Relaxed structures from a DFT study of the reaction O-Ta(NMe2)4* + H2S → O-Ta(NMe2)3(SH)* + HNMe2 (co-reactant's ligand exchange; following O-H* + Ta(NMe2)5 → O-Ta(NMe2)4* + HNMe2; the grafted Ta is bonded to one O of the surface) on α-cristobalite SiO2(101) with 4.9 single silanols per nm²

They can include metastable forms, forms that only their symmetry keeps from distorting, and reference structures, such as a clean host or a free molecule. Many lattices were held, and may come from another functional. Learned potentials proposed many of the starting structures, and made any amorphous part.

A slab (6 C, 34 H, 3 N, 64 O, 1 S, 32 Si and 1 Ta atoms), relaxed in r2SCAN+rVV10 with the first 40 atoms held:
141
Lattice="12.8567 0 0 -2.0524 12.6918 0 0 0 27.5" pbc="T T F"
H 7.08 2.814 6
H 3.353 5.987 6
H -0.375 9.16 6
H 8.755 12.333 6
H 1.73 0.184 6.474
H 10.859 3.357 6.474
H 7.132 6.53 6.474
H 3.405 9.703 6.474
O 5.86 1.102 7.332
O 2.133 4.275 7.332
O 11.262 7.448 7.332
O 7.535 10.621 7.332
Si 6.589 2.542 7.355
Si 2.862 5.715 7.355
Si -0.866 8.888 7.355
Si 8.264 12.061 7.355
Si 2.254 0.294 7.843
O 9.266 0.518 7.774
Si 11.383 3.467 7.843
O 5.539 3.691 7.774
Si 7.656 6.64 7.843
O 1.812 6.864 7.774
Si 3.929 9.813 7.843
O 10.942 10.037 7.774
O 0 2.816 7.898
O 9.129 5.989 7.898
O 5.402 9.162 7.898
O 1.675 12.335 7.898
Si 5.232 0.017 8.345
O 2.383 1.84 8.29
Si 1.505 3.19 8.345
O 11.512 5.013 8.29
Si 10.634 6.363 8.345
O 7.785 8.186 8.29
Si 6.907 9.536 8.345
O 4.058 11.358 8.29
O 7.806 2.577 8.414
O 4.078 5.75 8.414
O 0.351 8.923 8.414
O 9.48 12.096 8.414
Si 9.11 1.72 8.848
Si 5.378 4.891 8.848
Si 10.775 11.238 8.849
O 10.408 2.679 8.864
O 6.678 5.849 8.867
Si 1.651 8.066 8.855
O 2.954 9.022 8.866
O -0.773 12.188 8.868
O 5.249 0.624 9.848
O 1.539 3.836 9.821
O 10.642 7.012 9.825
O 6.937 10.176 9.822
O 8.95 1.133 10.343
O 5.18 4.281 10.33
O 10.53 10.661 10.335
O 1.469 7.501 10.36
O 0.093 2.166 11.238
Si 4.613 0.407 11.315
Si 0.873 3.585 11.262
O 9.197 5.385 11.279
Si 9.996 6.793 11.286
O 5.443 8.579 11.279
Si 6.279 9.968 11.274
O 1.758 11.694 11.337
O -0.147 4.791 11.594
O 8.993 8.006 11.644
O 5.289 11.204 11.585
O 3.623 1.637 11.658
Si 5.692 4.518 11.847
Si 11.071 10.859 11.847
Si 9.439 1.387 11.866
Si 1.951 7.699 11.895
O -0.332 10.175 11.976
O 7.154 3.88 12.078
O 3.428 7.087 12.131
O 10.896 0.747 12.152
O 9.573 2.957 12.2
O 5.827 6.096 12.153
O -1.619 12.425 12.213
O 2.053 9.259 12.313
Si 12.455 1.106 12.367
O 2.032 3.606 12.388
Si 8.685 4.298 12.371
O 11.182 6.792 12.387
Si 4.987 7.453 12.351
O 7.441 9.971 12.394
Si 1.164 10.613 12.39
O 5.764 0.394 12.457
Si -0.369 5.911 12.746
O 8.363 0.657 12.824
Si 3.373 2.788 12.776
O 4.64 3.793 12.838
O 0.914 6.895 12.847
Si 8.773 9.136 12.791
Si 5.088 12.286 12.775
O 10.039 10.137 12.858
O -0.157 1.761 13.843
O 8.808 4.896 13.873
O 5.368 7.934 13.858
O 1.116 11.196 13.898
H 0.757 1.723 14.166
O 3.025 2.154 14.229
H 9.694 5.119 14.185
O -0.704 5.181 14.164
H 5.051 8.776 14.216
O 5.003 11.519 14.188
H -0.404 4.27 14.267
O 8.59 8.498 14.27
H 1.781 11.791 14.279
H 7.774 7.996 14.391
H 7.334 12.137 14.513
H 3.72 1.648 14.685
H 2.962 8.106 15.076
H 8.567 11.09 15.241
H 2.398 9.778 15.255
C 7.795 11.841 15.449
S 5.238 0.325 15.799
C 2.909 8.958 15.765
H 10.34 0.026 15.89
Ta 4.86 11.202 16.132
N 4.25 9.346 16.197
H 4.977 7.374 16.276
N 6.811 11.288 16.381
H 2.298 8.656 16.627
C 4.943 8.274 16.9
H 4.683 0.426 17.017
H 5.968 8.566 17.135
H 8.228 10.07 17.337
C 7.498 10.849 17.593
H 4.423 8.029 17.837
H 8.05 11.685 18.046
H 7.85 0.502 18.138
N 4.538 11.506 18.094
H 6.794 10.456 18.325
H 3.157 9.957 18.446
C 7.081 0.017 18.744
H 6.272 0.747 18.906
C 3.523 10.872 18.913
H 2.661 11.54 19.072
H 5.458 12.47 19.727
H 3.923 10.624 19.907

A slab (6 C, 34 H, 3 N, 64 O, 1 S, 32 Si and 1 Ta atoms), relaxed in r2SCAN+rVV10 with the first 40 atoms held:
141
Lattice="12.8567 0 0 -2.0524 12.6918 0 0 0 27.5" pbc="T T F"
H 7.08 2.814 6
H 3.353 5.987 6
H -0.375 9.16 6
H 8.755 12.333 6
H 1.73 0.184 6.474
H 10.859 3.357 6.474
H 7.132 6.53 6.474
H 3.405 9.703 6.474
O 5.86 1.102 7.332
O 2.133 4.275 7.332
O 11.262 7.448 7.332
O 7.535 10.621 7.332
Si 6.589 2.542 7.355
Si 2.862 5.715 7.355
Si -0.866 8.888 7.355
Si 8.264 12.061 7.355
Si 2.254 0.294 7.843
O 9.266 0.518 7.774
Si 11.383 3.467 7.843
O 5.539 3.691 7.774
Si 7.656 6.64 7.843
O 1.812 6.864 7.774
Si 3.929 9.813 7.843
O 10.942 10.037 7.774
O 0 2.816 7.898
O 9.129 5.989 7.898
O 5.402 9.162 7.898
O 1.675 12.335 7.898
Si 5.232 0.017 8.345
O 2.383 1.84 8.29
Si 1.505 3.19 8.345
O 11.512 5.013 8.29
Si 10.634 6.363 8.345
O 7.785 8.186 8.29
Si 6.907 9.536 8.345
O 4.058 11.358 8.29
O 7.806 2.577 8.414
O 4.078 5.75 8.414
O 0.351 8.923 8.414
O 9.48 12.096 8.414
Si 10.778 11.238 8.848
Si 9.105 1.72 8.853
O 10.409 2.675 8.867
Si 5.375 4.89 8.852
O 6.681 5.844 8.869
Si 1.65 8.068 8.85
O 2.958 9.017 8.868
O -0.773 12.19 8.868
O 5.299 0.675 9.81
O 1.534 3.813 9.838
O 10.668 6.979 9.836
O 6.92 10.155 9.839
O 5.15 4.305 10.341
O 10.555 10.654 10.336
O 8.914 1.149 10.352
O 1.44 7.518 10.354
O 1.849 11.612 11.149
Si 4.652 0.354 11.244
O 0.131 2.132 11.278
Si 0.92 3.546 11.306
O 9.265 5.292 11.289
Si 10.061 6.705 11.302
O 5.633 8.421 11.335
Si 6.338 9.878 11.317
O 3.587 1.514 11.598
O -0.077 4.752 11.695
O 9.04 7.898 11.678
O 5.271 11.024 11.707
Si -1.733 10.836 11.84
Si 9.432 1.306 11.879
Si 5.693 4.437 11.859
Si 1.997 7.687 11.864
O -0.254 10.2 11.948
O 7.174 3.809 11.98
O 3.463 7.031 11.985
O 10.906 0.675 12.054
O -1.603 12.393 12.245
O 9.541 2.857 12.331
O 5.816 5.983 12.314
O 2.126 9.243 12.309
Si 1.267 10.614 12.287
O 5.811 0.375 12.364
Si 12.438 1.062 12.369
O 2.103 3.518 12.414
Si 8.688 4.225 12.369
O 11.238 6.716 12.407
Si 4.988 7.37 12.388
O 7.542 9.938 12.398
O 8.406 0.494 12.827
Si 3.41 2.631 12.758
O 4.694 3.614 12.834
Si -0.277 5.907 12.819
Si 8.85 9.061 12.784
O 10.135 10.042 12.843
Si 5.063 12.206 12.799
O 0.984 6.917 12.858
O 1.354 11.417 13.704
O 12.544 1.68 13.867
O 8.841 4.825 13.874
O 4.983 7.959 13.896
H 8.616 5.751 14.027
H 3.261 0.909 14.138
H 0.567 1.909 14.188
O 3.163 1.873 14.182
O 8.605 8.305 14.203
O -0.406 5.303 14.315
H 5.737 8.41 14.298
O 4.787 11.608 14.262
H 1.974 11.112 14.398
H 11.688 4.74 14.483
H 7.555 1.267 14.891
H 8.173 8.835 14.892
H 6.037 2.192 14.957
H 1.639 8.914 15.016
H 3.392 8.727 15.169
C 6.801 1.679 15.556
C 2.493 9.06 15.69
S 6.48 10.143 16.018
N 2.598 10.468 16.085
H 7.289 2.427 16.194
H 0.51 10.737 16.167
Ta 4.346 11.391 16.164
N 6.19 0.64 16.386
H 2.331 8.42 16.568
C 1.399 10.929 16.781
H 4.559 1.82 16.994
H 1.449 12.002 16.975
H 6.614 9.665 17.266
C 5.387 1.252 17.439
H 1.275 10.403 17.737
H 5.995 1.953 18.027
H 4.984 0.496 18.111
N 4.511 11.151 18.158
H 7.885 0.082 18.379
H 3.312 9.429 18.354
C 4.058 9.997 18.911
C 5.492 11.895 18.929
H 4.893 9.317 19.146
H 6.374 11.276 19.158
H 3.617 10.306 19.87
H 5.064 12.223 19.888
